Q: What does r2SCAN+rVV10 give for Sr3La2Pt4Zn2 (P-3m1)?
A: The occupation n_5d per La atom is 2.1, the barycentre of the filled part of the La 5d band referenced to the Fermi energy is -2.20 eV, the occupation n_4f per La atom is 0.2, the barycentre of the filled part of the La 4f band referenced to the Fermi energy is -2.86 eV, the occupation n_5d per Pt atom is 9.3 and the barycentre of the filled part of the Pt 5d band referenced to the Fermi energy is -3.23 eV.

Task: estimate the DFT (r2SCAN) result for CoPdSb (P4/nmm).
Answer: occupation n_3d per Co atom 8.1, barycentre of the filled part of the Co 3d band referenced to the Fermi energy -1.47 eV, occupation n_4d per Pd atom 9.4, barycentre of the filled part of the Pd 4d band referenced to the Fermi energy -3.17 eV, occupation n_5s per Sb atom 1.6 and barycentre of the filled part of the Sb 5s band referenced to the Fermi energy -10.40 eV

Task: estimate the r2SCAN+rVV10 result for C4H12Cu3N20 (P-1).
Answer: occupation n_1s per H atom 0.6 and normalized first moment of the occupied H 1s projected density of states about the VBM -5.47 eV

Task: estimate the r2SCAN+rVV10 result for Y8Sn3Te4S (R-3m).
Answer: occupation n_4d per Y atom 2.0, barycentre of the filled part of the Y 4d band referenced to the Fermi energy -2.97 eV, occupation n_5s per Sn atom 1.3, barycentre of the filled part of the Sn 5s band referenced to the Fermi energy -7.56 eV, occupation n_5p per Sn atom 3.2 and barycentre of the filled part of the Sn 5p band referenced to the Fermi energy -1.88 eV

Q: What does DFT (r2SCAN) give for Ca4InGa2 (R-3m)?
A: The occupation n_5s per In atom is 1.6, the barycentre of the filled part of the In 5s band referenced to the Fermi energy is -5.24 eV, the occupation n_5p per In atom is 2.5, the barycentre of the filled part of the In 5p band referenced to the Fermi energy is -1.80 eV, the occupation n_4s per Ga atom is 1.6 and the barycentre of the filled part of the Ga 4s band referenced to the Fermi energy is -5.74 eV.

Q: What does DFT (r2SCAN) give for RuRhCuGe (F-43m)?
A: The occupation n_4s per Ge atom is 1.3, the barycentre of the filled part of the Ge 4s band referenced to the Fermi energy is -9.75 eV, the occupation n_4p per Ge atom is 2.8 and the barycentre of the filled part of the Ge 4p band referenced to the Fermi energy is -4.51 eV.

Q: What does DFT (r2SCAN) give for La2Pt4BiSb3 (P-4m2)?
A: The occupation n_5p per Sb atom is 3.4 and the barycentre of the filled part of the Sb 5p band referenced to the Fermi energy is -4.11 eV.

Q: What does r2SCAN+rVV10 give for Sn2Ge4Te7 (R-3m)?
A: The occupation n_5s per Sn atom is 1.7, the barycentre of the filled part of the Sn 5s band referenced to the Fermi energy is -6.60 eV, the occupation n_5p per Sn atom is 2.2, the occupation n_4s per Ge atom is 1.8, the barycentre of the filled part of the Ge 4s band referenced to the Fermi energy is -7.42 eV and the occupation n_4p per Ge atom is 2.3.

Task: estimate the r2SCAN+rVV10 result for C18H19BrO2 (P2_1).
Answer: occupation n_2p per C atom 2.8, normalized first moment of the occupied C 2p projected density of states about the VBM -5.20 eV, occupation n_1s per H atom 0.7, normalized first moment of the occupied H 1s projected density of states about the VBM -5.57 eV, occupation n_2p per O atom 4.3 and normalized first moment of the occupied O 2p projected density of states about the VBM -4.66 eV

Task: estimate the DFT (r2SCAN) result for K3TbSi3O8(OH)2 (Pnma).
Answer: occupation n_3p per K atom 6.0, normalized first moment of the occupied K 3p projected density of states about the VBM -11.37 eV, occupation n_5d per Tb atom 1.2, normalized first moment of the occupied Tb 5d projected density of states about the VBM -2.26 eV, occupation n_1s per H atom 0.4 and normalized first moment of the occupied H 1s projected density of states about the VBM -6.19 eV

Q: What does DFT (r2SCAN) give for Mg2ScTa3N6 (C2/m)?
A: The occupation n_3d per Sc atom is 1.6, the barycentre of the filled part of the Sc 3d band referenced to the Fermi energy is -4.31 eV, the occupation n_5d per Ta atom is 3.1, the barycentre of the filled part of the Ta 5d band referenced to the Fermi energy is -4.70 eV, the occupation n_2p per N atom is 4.4 and the barycentre of the filled part of the N 2p band referenced to the Fermi energy is -5.22 eV.

Task: estimate the DFT (r2SCAN) result for Rh7Ga3 (C2/m).
Answer: occupation n_4d per Rh atom 8.3, barycentre of the filled part of the Rh 4d band referenced to the Fermi energy -2.60 eV, occupation n_4s per Ga atom 1.1, barycentre of the filled part of the Ga 4s band referenced to the Fermi energy -7.37 eV, occupation n_4p per Ga atom 2.1 and barycentre of the filled part of the Ga 4p band referenced to the Fermi energy -3.91 eV